DFT results

Experiment gives SnO (P4/nmm) an electron affinity of 3.8 eV (printed film about 4 nm thick, UPS). A nanosheet of orthorhombic tin(II) oxide (Pmn2₁) (2-layer-thick film) was studied in PBE+D3(BJ), where its EA equals 3.12 eV.
Within mBJ, monoclinic Ge₅Si₃Sn₂ (Cm) is found to have a theoretical widest gap in the density of states around EF of 0.776 eV and a theoretical occupied-unoccupied gap of 0.776 eV.
Within GGA-PBE, an In atom occupying a Mo lattice site (site 2 of 2) in hexagonal molybdenum mononitride (P6₃/mmc) (1/16 substitution) is found to have a lattice parameter along the a axis of 2.869 Å, a c-axis lattice parameter of 11.57 Å, a mean distance between the dopant and its 6 nearest neighbours of 2.367 Å and a relative change in mean atomic volume of 2.005 %.
A (1 0 0) slab of tetragonal InN₄Sc₂Y (I4̄m2) (t_film = 4.6 Å) was studied in GGA-PBEsol, where its EA equals 2.63 eV.
A (1 1 0) slab of B1 aluminium nitride (t_film = 10.1 Å) was studied in PET-MAD-S 1.6 (machine-learned potential), where its surface energy σ equals 3.44 J m⁻².
Within r²SCAN, a Zn atom occupying an In lattice site (site 3 of 3) in rhombohedral As₄GaIn₃ (R3m) (x_Zn = 16.7%) is found to have a lattice parameter along the a axis of 4.202 Å, a c-axis lattice parameter of 41.16 Å, a mean distance between the dopant and its 4 nearest neighbours of 2.494 Å and a relative change in mean atomic volume of -3.175 %.
A (1 1 0) slab of cubic AlSc₂Zn (Fm3̄m) (t_film = 9.4 Å) was studied in GGA-PBEsol, where its surface energy σ equals 1.49 J m⁻².
Within GGA-PBEsol, a (1 0 0) slab of orthorhombic F₄FeMg (Cmmm) (t_film = 13.4 Å) is found to have a magnetization M of 0.67 μB/atom.
Within GGA-PBE, the (010) surface of Ga2Al3P4As (Cm) (7.8 Å film) (remark: doubtful: it includes the strain energy of another functional's geometry) is found to have a surface energy σ of 0.79 J m⁻².
Within GGA-PBE, a B atom occupying a Si lattice site in orthorhombic GeO₄Si (Cmmm) (1/8 substitution) is found to have a theoretical widest gap in the density of states around EF of 2.654 eV and a theoretical occupied-unoccupied gap of 0.000 eV.
A neutral O monovacancy (next to 2 Al and 1 Ge) in monoclinic Al₂Ga₂GeO₈ (C2/m) (26-atom supercell, referenced to the pure elements) was studied in GGA-PBEsol, where its ΔEf equals 5.35 eV.
A Co atom occupying a Ni lattice site in tetragonal GeIrNi (P4/nmm) (x_Co = 25%) was studied in vdW-DF2, where its spin polarisation in the vicinity of the Fermi level equals -13.56 %, its M_tot per cell equals 1.692 Bohr magnetons and its maximum atom-resolved spin moment equals 1.012 Bohr magnetons.
Within GGA-PBE, a (0 1 0) slab of orthorhombic lanthanum orthotantalate (Cmc2₁) (t_film = 15.0 Å) is found to have an ionization potential (IP) of 6.14 eV.
Experimentally, Al0.5In0.5N (alloy, wurtzite, P63mc) has an optical gap of 2.56 eV (film, sputtered on sapphire, degenerate n-type 10^20-10^21 cm-3, Burstein-Moss shifted). Within AM05, neutral O at an interstitial site in trigonal AlInN₂ (P3m1) (supercell of 36 atoms) is found to have a theoretical widest gap in the density of states around EF of 1.118 eV and a theoretical occupied-unoccupied gap of 1.118 eV.
Within r²SCAN+rVV10, the (001) surface of ullmannite-type PdSbS (P213) (9.4 Å film) is found to have a N(E) within ~0.2 eV of EF of 0.424 states/eV per atom.
A Si atom occupying a Ga lattice site (next to 2 Ga and 10 Pt) in orthorhombic Ga₃Pt₅ (Cmmm) (1/12 substitution) was studied in r²SCAN, where its lattice parameter along the a axis equals 7.560 Å, its unit-cell edge length b equals 7.998 Å, its c-axis lattice parameter equals 3.968 Å, its mean distance between the dopant and its 12 nearest neighbours equals 2.766 Å and its relative change in mean atomic volume equals 0.632 %.
Within r²SCAN, a sheet of Bi4Te5S (remark: doubtful) is found to have an EA of 4.36 eV.
orthorhombic Ge₃Si₂Sn (Cmc2₁) was studied in GGA-PBEsol, where its ρ_calc equals 4.663 g/cc, its average distance from each atom to its closest neighbor equals 2.432 Å, its lattice parameter along the a axis equals 12.07 Å, its unit-cell edge length b equals 6.976 Å, its c-axis lattice parameter equals 6.643 Å and its mean interatomic distance between silicon and its 4 nearest neighbouring atoms equals 2.401 Å.
rhombohedral C₂TaTi (R3̄m) was studied in PET-OMat-S (machine-learned potential), where its heat of formation equals -0.82 eV/atom.
Within PET-OMAD-S (machine-learned potential), an I atom occupying a Se lattice site (site 1 of 3) in a sheet of HfSSe (1/9 substitution) is found to have a ΔE_sub of 0.18 eV.
Within PET-MAD-S 1.6 (machine-learned potential), trigonal silicon dicarbide (P3̄m1) is found to have an atomic volume of 9.0 Å³ per atom.
The (100) surface of NbW2 (Fmmm) (4.8 Å film) was studied in vdW-DF-cx, where its vacuum work function equals 4.12 eV.
Within GGA-PBEsol, a neutral Zn vacancy in ZnScGaO4 (R3m) (28-atom cell) is found to have a M_tot per cell of 2 Bohr magnetons and a maximum atom-resolved spin moment of 0.397 Bohr magnetons.
A (112̄0) slab of rhombohedral AlInO₃ (R3c) (t_film = 10.3 Å) was studied in GGA-PBEsol, where its ionization potential (IP) equals 6.65 eV.